First-principles data

r²SCAN-D4//PBE0-D3(BJ) gives the gas-phase reaction Al(iPr)3 → Al(iPr)2 + iPr (remark: not checked against measurements) a bond dissociation enthalpy at 298 K of 262.0 kJ/mol.

PBE0-D3(BJ) predicts that the gas-phase reaction AlMe2(SiCl3) → AlMe2 + SiCl3 (remark: not checked against measurements) has a bond dissociation enthalpy at 298 K of 296.5 kJ/mol and a reaction entropy at 298 K and 1 bar of 149 J/(mol K).

r²SCAN-D4//PBE0-D3(BJ) predicts that the gas-phase reaction Rh(allyl)(CO)2 → Rh(CO)2 + allyl (remark: not checked against measurements) has a bond dissociation enthalpy at 298 K of 308.8 kJ/mol.

PBE0-D3(BJ) gives the gas-phase reaction Hf(NH2)2(NMe2)2 → Hf(NH2)2(NMe2) + NMe2 (remark: not checked against measurements) a bond dissociation enthalpy at 298 K of 368.6 kJ/mol and a reaction entropy at 298 K and 1 bar of 185 J/(mol K).